Q: What does r2SCAN give for Ti8NiCu3 in P4/mmm?
A: The G-modulus is 58 GPa and the tensile modulus is 153 GPa.